Simulation summary

NpSbTe (P4/nmm), V_Te (q = 0) center, 24-atom cell / LDA / density of states within about 0.4 eV of the Fermi energy 2.592 states/eV per atom / near-E_F spin polarization 90.05 % / net μ_spin per cell 31.32 μ_B / maximum site-projected spin moment 3.686 μ_B
Ca₂In₈Sn (Cmmm), Hf_Ca center, 1 in 6 / LDA / density of states within about 0.4 eV of the Fermi energy 0.502 states/eV per atom
blue gold (AuIn₂), Sb_In center, 1 in 16 / LDA / density of states within about 0.4 eV of the Fermi energy 0.334 states/eV per atom
alpha-tin monoxide, Lu_Sn center, 1 in 16 / r2SCAN+D3(BJ) / density of states within about 0.4 eV of the Fermi energy 0.111 states/eV per atom
Cu3AsTe4 (I-42m), Ge substituting for As, 1 in 4 / r2SCAN+SOC / density of states within about 0.4 eV of the Fermi energy 0.352 states/eV per atom
L12 TiPt₃ (Pm3̄m), Pd_Pt center, 1 in 24 / HISS / density of states within about 0.4 eV of the Fermi energy 0.291 states/eV per atom
W₃Ge (Pm3̄n), Hᵢ (q = 0) center, 32-atom cell / vdW-DF2 / density of states within about 0.4 eV of the Fermi energy 0.474 states/eV per atom
Sc₂MnAgC (P4/mmm), V_Ag (q = 0) center, 30-atom cell / WC (remark: not the ground state) / density of states within about 0.4 eV of the Fermi energy 0.836 states/eV per atom / near-E_F spin polarization -27.39 % / net μ_spin per cell 13.39 μ_B / maximum site-projected spin moment 2.703 μ_B
YIrSn (Pnma), Pt_Ir center, 1 in 8 / PBEsol / density of states within about 0.4 eV of the Fermi energy 0.556 states/eV per atom
Zr2TiNbN4 (P-6m2), neutral Zr-on-Nb antisite, 72-atom cell / HISS / density of states within about 0.4 eV of the Fermi energy 0.285 states/eV per atom
Y₂Au₃Zn₄Al (C222), Hg_Au center (8-fold site), 1 in 9 / HISS / density of states within about 0.4 eV of the Fermi energy 0.370 states/eV per atom
Ca2Ru3O8 (P1), Ir substituting for Ru (site 2 of 3), 1 in 6 / PBEsol (remark: doubtful: the moment doesn't fit the electron count, so bands are partly filled on this k-mesh) / density of states within about 0.4 eV of the Fermi energy 0.520 states/eV per atom / near-E_F spin polarization -2.79 % / net μ_spin per cell 1.156 μ_B / maximum site-projected spin moment 0.733 μ_B
A15 trimolybdenum silicide (Pm3̄n), Cd_Si center, 12.5% Cd / OFR2 / density of states within about 0.4 eV of the Fermi energy 0.490 states/eV per atom
MoSi₇C₈ (I4̄m2), B_Si center (site 1 of 2), 1 in 14 / HSE06 / density of states within about 0.4 eV of the Fermi energy 0.068 states/eV per atom / near-E_F spin polarization 99.85 % / net μ_spin per cell 3 μ_B / maximum site-projected spin moment 0.866 μ_B
La3Ga4Cl (I4/mcm), In substituting for Ga, 1 in 16 / HSE06 / density of states within about 0.4 eV of the Fermi energy 0.281 states/eV per atom
TiCuAl (Amm2), Ag_Cu center (site 2 of 3), 1 in 12 / r2SCAN+rVV10 / density of states within about 0.4 eV of the Fermi energy 0.514 states/eV per atom / near-E_F spin polarization -2.69 % / net μ_spin per cell 15.88 μ_B / maximum site-projected spin moment 1.203 μ_B
ε-dititanium nitride, V_N (q = 0) center, 24-atom cell / PBEsol / density of states within about 0.4 eV of the Fermi energy 0.614 states/eV per atom
In₂Ga₂N₃As (Cm), As_Ga (q = 0) center (site 1 of 2), 32-atom cell / PBEsol / density of states within about 0.4 eV of the Fermi energy 0.148 states/eV per atom
Ti4Si2CdSb5 (Amm2), middle pair / HSE06 / density of states within about 0.4 eV of the Fermi energy 0.421 states/eV per atom
EuZn₂Ge₂ (I4/mmm) / PBEsol / density of states within about 0.4 eV of the Fermi energy 0.851 states/eV per atom / near-E_F spin polarization 60.67 % / maximum site-projected spin moment 6.801 μ_B
La₂Zn₃Al₆ (P31m) / OFR2 / density of states within about 0.4 eV of the Fermi energy 0.289 states/eV per atom
Mo₁₂Ir₂PtAl (Pmm2) / MS-PBEl / density of states within about 0.4 eV of the Fermi energy 0.868 states/eV per atom
Ti3CrCN3 (R3m), Sn substituting for Ti (site 1 of 3), 16.7% Sn / WC / density of states within about 0.4 eV of the Fermi energy 0.315 states/eV per atom / near-E_F spin polarization 0.88 % / net μ_spin per cell 4.472 μ_B / maximum site-projected spin moment 2.290 μ_B
CrCo₄Ga₃ (P4/mmm) / PBEsol / density of states within about 0.4 eV of the Fermi energy 0.719 states/eV per atom / near-E_F spin polarization 43.43 % / maximum site-projected spin moment 1.444 μ_B